Computed values

crystal & system & method & remark & 0 K thermochemical limit for the reaction [eV] \\
\hline
gas-phase reaction e + Sn(SH) → SH⁺ + Sn + 2e & - & ωB97M-V//ωB97X-D3(BJ) & not checked against measurements; an atom's spin-orbit lowering may be too small & 13.36 \\
gas-phase ion-pair dissociation e⁻ + C$_{2}$HF → C$_{2}$F⁺ + H⁻ + e⁻ & parent molecule: fluoroacetylene & PBE0-D3(BJ)//ωB97X-D3(BJ) & not checked against measurements & 16.07 \\
gas-phase dissociative ionization e⁻ + InH2(NEt2) → InH(NEt2)⁺ + H + 2 e⁻ & - & CCSD(T)//ωB97X-D3(BJ) & not checked against measurements & 9.06 \\
gas-phase dipolar dissociation e⁻ + SiCl$_{2}$(OH$_{2}$) → SiCl$_{2}$⁻ + H$_{2}$O⁺ + e⁻ & - & CCSD(T)//ωB97X-D3(BJ) & not checked against measurements & 11.78 \\
dissociative electron capture by gaseous GaH$_{3}$(OH$_{2}$) to form atomic hydrogen and GaH$_{2}$(OH$_{2}$)⁻ (a loose cluster of fragments) & - & CCSD(T)//ωB97X-D3(BJ) & not checked against measurements & 2.21 \\
electron-induced loss of a singly charged oxygen cation from gas-phase IrO$_{2}$Br leaving neutral IrOBr and 2 free electrons & - & r2SCAN-D4//ωB97X-D3(BJ) & not checked against measurements & 19.03 \\
gas-phase dissociative electron attachment e⁻ + Htfac → CF3C(OH)CHC(O)CH2 + H⁻ & parent molecule: trifluoroacetylacetone (enol) & B2GP-PLYP-D3(BJ)//ωB97X-D3(BJ) & not checked against measurements & 3.51 \\
gas-phase dissociative electron attachment e⁻ + SeCl(OMe) → Se(OMe) + Cl⁻ & - & r2SCAN-D4//ωB97X-D3(BJ) & not checked against measurements & -0.88 \\
the gas-phase dissociative ionization e⁻ + ScBr2(NH2) → ScBr(NH2) + Br⁺ + 2 e⁻ & - & ωB97M-V//ωB97X-D3(BJ) & not checked against measurements & 16.30 \\
gas-phase dissociative ionization e⁻ + SnF4(NCMe) → SnF3(NCMe) + F⁺ + 2 e⁻ & NCMe: acetonitrile & B2GP-PLYP-D3(BJ)//ωB97X-D3(BJ) & not checked against measurements & 22.14 \\
gas-phase dissociative electron attachment e⁻ + ZnMe(NEtMe) → Zn(NEtMe) + CH3⁻ & - & CCSD(T)//ωB97X-D3(BJ) & not checked against measurements & 3.29 \\
the gas-phase dissociative electron attachment e⁻ + ZnMe(NiPr2) → ZnMe + NiPr2⁻ & - & B2GP-PLYP-D3(BJ)//ωB97X-D3(BJ) & not checked against measurements & 2.41 \\
the gas-phase dissociative ionization e⁻ + CaH2 → CaH + H⁺ + 2 e⁻ & - & r2SCAN-D4//ωB97X-D3(BJ) & not checked against measurements & 16.06 \\
dissociative electron ionisation of an isolated AlHI$_{2}$ molecule into AlHI⁺, atomic iodine and 2 outgoing electrons & - & ωB97M-V//ωB97X-D3(BJ) & not checked against measurements & 10.50 \\
the gas-phase dissociative ionization e⁻ + Zr(NH2)(NMe2) → Zr(NMe2)⁺ (rearranged) + NH2 + 2 e⁻ & - & r2SCAN-D4//ωB97X-D3(BJ) & not checked against measurements; a ground state's spin is unsure & 9.79 \\
H atom elimination from MgH$_{2}$ upon gas-phase electron capture to leave the MgH⁻ anion & - & B2GP-PLYP-D3(BJ)//ωB97X-D3(BJ) & not checked against measurements & 2.16 \\
gas-phase ion-pair dissociation e⁻ + AlFI$_{2}$ → AlFI⁺ + I⁻ + e⁻ & - & ωB97M-V//ωB97X-D3(BJ) & not checked against measurements & 8.15 \\
the gas-phase dissociative ionization e⁻ + GeH2(vinyl) → GeH(vinyl)⁺ (rearranged) + H + 2 e⁻ & - & r2SCAN-D4//ωB97X-D3(BJ) & not checked against measurements & 9.70 \\
electron-induced loss of a singly charged fluorine cation from gas-phase HfF(NH$_{3}$) leaving neutral Hf(NH$_{3}$) and 2 free electrons & - & CCSD(T)//ωB97X-D3(BJ) & not checked against measurements & 24.55 \\
gas-phase dissociative electron attachment e⁻ + ZrCpMe3 → ZrCpMe2 + CH3⁻ & - & B2GP-PLYP-D3(BJ)//ωB97X-D3(BJ) & not checked against measurements & 3.12 \\
process e⁻ + InH$_{3}$(OH$_{2}$) → InH$_{3}$⁻ + H$_{2}$O (DEA, gas phase) & - & B2GP-PLYP-D3(BJ)//ωB97X-D3(BJ) & not checked against measurements & -0.05 \\
gas-phase dissociative electron attachment e⁻ + Mo(CO)4(SMe2) → Mo(CO)3(SMe2)⁻ + CO & - & PBE0-D3(BJ)//ωB97X-D3(BJ) & not checked against measurements & 0.71 \\
gas-phase dissociative electron attachment e⁻ + HiPr-fmd → CH3CHNHCHNCH(CH3)2 + CH3⁻ & parent molecule: N,N'-diisopropylformamidine & r2SCAN-D4//ωB97X-D3(BJ) & not checked against measurements & 3.19 \\
gas-phase ion-pair dissociation e⁻ + RuO$_{3}$F$_{2}$ → RuO$_{3}$F⁺ + F⁻ + e⁻ & - & B2GP-PLYP-D3(BJ)//ωB97X-D3(BJ) & not checked against measurements; the double hybrid and the other functionals disagree & 6.79 \\